Calculated properties

According to r2SCAN, V$_4$WFe$_5$ (P4/mmm) has an unsigned on-site spin magnetic moment (Fe, w/ SOC) of 2.44 μ_B and a net spin moment μ$_S$ from a spin-orbit calculation of 5.50 μB per formula unit.

According to r2SCAN, La$_2$CuPtO$_6$ (P2$_1$/c) has an unsigned on-site spin magnetic moment (Cu, w/ SOC) of 0.63 μ_B and a net spin moment μ$_S$ from a spin-orbit calculation of 0.98 μB per formula unit.

According to r2SCAN+rVV10, Rb$_3$Sc$_3$PaTe$_8$ (R$\bar{3}$m) has an unsigned on-site spin magnetic moment (Pa, w/ SOC) of 0.95 μ_B and a net spin moment μ$_S$ from a spin-orbit calculation of 0.93 μB per formula unit.

According to r2SCAN, Ra$_2$EuWO$_6$ (Fm$\bar{3}$m) has an unsigned on-site spin magnetic moment (Eu, w/ SOC) of 6.40 μ_B and a net spin moment μ$_S$ from a spin-orbit calculation of 6.96 μB per formula unit.